The etch step (*Si)(*SiH)2SiF + HF(g) + H2O(g) → (*Si)(*SiH)SiF2 + *SiH2 + H2O(g) (HF breaking the Si-Si chain bond, with H2O as the proton's relay) on (110) surface of silicon with every outermost atom terminated by a single hydrogen atom (1.25 nm² cell) was studied in HSE06-D3(BJ)//r2SCAN+rVV10 with a CCSD(T) cluster correction (remark: r2SCAN+rVV10 missed its lab check on barriers; a lower path may exist), where its activation barrier (from the adsorbed state) equals 2.27 eV, its transition-state energy (relative to the separated reactants) equals 1.57 eV and its reverse barrier (from the adsorbed products) equals 2.09 eV.
The reaction GeCl3* + H* → GeCl2* + HCl(g) (elimination from an adsorbed fragment; the group's Cl leaves with the other site's H) at neighbouring atoms of two dimers in one row (Ge-GeCl3 and Ge-H) on otherwise passivated Si(001)-(2×1):H surface (2.36 nm² cell) was studied in rev-vdW-DF2//r2SCAN+rVV10 (remark: not checked against measurements; its electronic state is in doubt), where its activation barrier equals 1.82 eV.
Within rev-vdW-DF2//r2SCAN+rVV10, the reaction O-Co(EtCp)* + H2O → O-Co(OH)* + EtCpH (co-reactant's ligand exchange; following O-H* + Co(EtCp)2 → O-Co(EtCp)* + EtCpH; the grafted Co is bonded to one O and one OH of the surface) on α-cristobalite SiO2(101) with 4.9 single silanols per nm² (1.63 nm² cell) (remark: r2SCAN+rVV10 missed its lab check on barriers; a spin crossing wasn't calculated; its electronic state is in doubt) is found to have an activation barrier (from the adsorbed state) of 1.56 eV and an overall barrier (largest rise from any state to a later one, desorption included) of 2.02 eV.
Within RPBE//r2SCAN+rVV10, the etch step (*Ge)2GeH2 → the surface without it + GeH2(g) (GeH2 leaving; once the site has reacted with 1 H2) on (111) surface of germanium with every outermost atom terminated by a single hydrogen atom (1.25 nm² cell) (remark: r2SCAN+rVV10 missed its lab check on barriers; a lower path may exist; includes the relief of any strain from the step before; no saddle was found) is found to have an activation barrier of 2.13 eV.
Within RPBE//r2SCAN+rVV10, the etch step (*N)SiF3 + HF(g) → *NH + SiF4(g) (HF breaking the last Si-N back bond, with a neighbouring group of the surface as the proton's relay; once the site has reacted with 2 HF; the site also has a dative bond to *NH2) on amorphous Si3N4 with 4.3 NH2 and 4.3 NH per nm² (at the Si that starts bonded to F at 1.61, F at 1.61, F at 1.63, N at 1.73 and N at 2.15 Å, whose 1.73 Å bond breaks, 1.16 nm² cell) (remark: r2SCAN+rVV10 missed its lab check on barriers; a barrierless path may exist; a lower path may exist; its edge-sharing tetrahedra may be unusually reactive; one patch of a glass that a learned potential made; one site of one small amorphous model; the saddle covers only part of the step; the surface is metastable, as it has a lower form) is found to have an activation barrier (from the adsorbed state) of 2.28 eV, a transition-state energy (relative to the separated reactants) of 1.75 eV and a reverse barrier (from the adsorbed products) of 2.75 eV.